Calculated properties

crystal, symmetry, case, functional, remark, result
In₃Ti₄, #191, -, hybrid DFT (HSE06), -, "near-Fermi-level density of states (DOS, window half-width ≈ 0.2 eV) 0.363 states/eV per atom; isotropic shear modulus μ (Hill approximation) 77.36 GPa; Young's modulus E in the Hill approximation 187.5 GPa; stiffness matrix element C11 212.1 GPa; stiffness matrix element C12 54.73 GPa; stiffness matrix element C13 58.20 GPa"
CLu₃Sn, #221, -, optB88-vdW, -, "near-Fermi-level density of states (DOS, window half-width ≈ 0.2 eV) 0.408 states/eV per atom"
ErRbTe₂, #166, -, DFT (PBEsol), doubtful, "near-Fermi-level density of states (DOS, window half-width ≈ 0.2 eV) 1.675 states/eV per atom"
CNTi₂, #51, -, hybrid DFT (HSE06), -, "near-Fermi-level density of states (DOS, window half-width ≈ 0.2 eV) 0.378 states/eV per atom"
Si₂TaTi, #10, -, AM05, -, "near-Fermi-level density of states (DOS, window half-width ≈ 0.2 eV) 0.755 states/eV per atom; average electron speed at the Fermi level 4.280 10⁵ m/s"
Ag₃La₂Si, #25, on the lattice of La2Pt3Si, DFT (PBEsol), -, "near-Fermi-level density of states (DOS, window half-width ≈ 0.2 eV) 0.711 states/eV per atom; polarization-averaged intraband plasma energy 3.239 eV; orientation-averaged ρλ product 16.90 10⁻¹⁶ Ω m²"
Sn5Si, P-62m, -, AM05, doubtful, "near-Fermi-level density of states (DOS, window half-width ≈ 0.2 eV) 0.476 states/eV per atom"
NiRh₂Sc, #123, -, hybrid DFT (HSE06), -, "near-Fermi-level density of states (DOS, window half-width ≈ 0.2 eV) 0.685 states/eV per atom; average electron speed at the Fermi level 4.757 10⁵ m/s; isotropic shear modulus μ (Hill approximation) 86.74 GPa; Young's modulus E in the Hill approximation 225.7 GPa; stiffness matrix element C11 273.1 GPa; stiffness matrix element C12 136.7 GPa"